Simulation summary

1. Sr2PdCuAs4, (110) slab, about 8 Å thick (on the ordered crystal's own axes), with Co for the outermost Pd: r²SCAN work function 3.74 eV